Simulation summary

Within r²SCAN, AlGeS2 (R-3m) is found to have a resistivity times mean free path, ρλ (in the basal plane) of 22.48 10⁻¹⁶ Ω m² and a resistivity times mean free path, ρλ (along c) of 30.60 10⁻¹⁶ Ω m².